Calculated properties

Ti3NbC4 (Cmmm) by anisotropic Eliashberg theory in r2SCAN -> anisotropic Eliashberg Tc with the r2SCAN functional (incl. SOC correction, if any) 0.9 K
orthorhombic Ti3Ru (Immm) by anisotropic Eliashberg theory in r2SCAN -> anisotropic Eliashberg Tc with the r2SCAN functional (incl. SOC correction, if any) 7.6 K
NbNi5Cu2 (I4/mmm) by anisotropic Eliashberg theory in r2SCAN -> anisotropic Eliashberg Tc with the r2SCAN functional (incl. SOC correction, if any) 0.0 K
rhombohedral V3N2 (R-3c) by anisotropic Eliashberg theory in r2SCAN -> anisotropic Eliashberg Tc with the r2SCAN functional (incl. SOC correction, if any) 10.1 K
orthorhombic SrPd (Cmcm) by anisotropic Eliashberg theory in r2SCAN -> anisotropic Eliashberg Tc with the r2SCAN functional (incl. SOC correction, if any) 0.0 K
cubic palladium monosilicide (PdSi) (P213) by anisotropic Eliashberg theory in r2SCAN -> anisotropic Eliashberg Tc with the r2SCAN functional (incl. SOC correction, if any) 0.1 K
hexagonal KSc3Se4 (P63/mmc) by anisotropic Eliashberg theory in r2SCAN -> anisotropic Eliashberg Tc with the r2SCAN functional (incl. SOC correction, if any) 3.8 K
orthorhombic Y2Cu2Si3 (Cmcm) by anisotropic Eliashberg theory in r2SCAN -> anisotropic Eliashberg Tc with the r2SCAN functional (incl. SOC correction, if any) 0.0 K
rhombohedral Zr2CN (R-3m) by anisotropic Eliashberg theory in r2SCAN -> anisotropic Eliashberg Tc with the r2SCAN functional (incl. SOC correction, if any) 2.5 K
trigonal Ni2Ga3 (P-3m1) by anisotropic Eliashberg theory in r2SCAN -> anisotropic Eliashberg Tc with the r2SCAN functional (incl. SOC correction, if any) 0.0 K
trigonal Ti4Al2CO (P-3m1), spin-orbit: if heavy by anisotropic Eliashberg theory in r2SCAN -> anisotropic Eliashberg Tc with the r2SCAN functional (incl. SOC correction, if any) 0.9 K
orthorhombic La2Ni2Ag (Cmmm) by anisotropic Eliashberg theory in r2SCAN -> anisotropic Eliashberg Tc with the r2SCAN functional (incl. SOC correction, if any) 1.6 K
rhombohedral Ni2AgSi4 (R-3m) by anisotropic Eliashberg theory in r2SCAN -> anisotropic Eliashberg Tc with the r2SCAN functional (incl. SOC correction, if any) 0.0 K
tetragonal Nb4N5 (I4/m) by anisotropic Eliashberg theory in r2SCAN -> anisotropic Eliashberg Tc with the r2SCAN functional (incl. SOC correction, if any) 16.7 K
hexagonal BaRh2Zn3 (P6/mmm), spin-orbit: if heavy by anisotropic Eliashberg theory in r2SCAN -> anisotropic Eliashberg Tc with the r2SCAN functional (incl. SOC correction, if any) 0.0 K
rhombohedral Li3Sc5O8 (R-3m) by anisotropic Eliashberg theory in r2SCAN -> anisotropic Eliashberg Tc with the r2SCAN functional (incl. SOC correction, if any) 4.1 K
tetragonal SrLaSi4 (I-4m2) by anisotropic Eliashberg theory in r2SCAN -> anisotropic Eliashberg Tc with the r2SCAN functional (incl. SOC correction, if any) 0.5 K
cubic Zr3AlC4 (Pm-3m) by anisotropic Eliashberg theory in r2SCAN -> anisotropic Eliashberg Tc with the r2SCAN functional (incl. SOC correction, if any) 3.3 K
Y2Rh3Ga5 (Ibam) by anisotropic Eliashberg theory in r2SCAN -> anisotropic Eliashberg Tc with the r2SCAN functional (incl. SOC correction, if any) 0.0 K
tetragonal Pd7InAs2 (I4/mmm) by anisotropic Eliashberg theory in r2SCAN -> anisotropic Eliashberg Tc with the r2SCAN functional (incl. SOC correction, if any) 0.2 K
tetragonal dinickel silicide (Ni2Si) (I4/mmm) by anisotropic Eliashberg theory in r2SCAN -> anisotropic Eliashberg Tc with the r2SCAN functional (incl. SOC correction, if any) 0.0 K
Nb4SiC3 MAX phase by anisotropic Eliashberg theory in r2SCAN -> anisotropic Eliashberg Tc with the r2SCAN functional (incl. SOC correction, if any) 10.6 K
orthorhombic YCoSi2 (Cmcm) by anisotropic Eliashberg theory in r2SCAN -> anisotropic Eliashberg Tc with the r2SCAN functional (incl. SOC correction, if any) 1.2 K
tetragonal RbRhP (P4/nmm) by anisotropic Eliashberg theory in r2SCAN -> anisotropic Eliashberg Tc with the r2SCAN functional (incl. SOC correction, if any) 0.0 K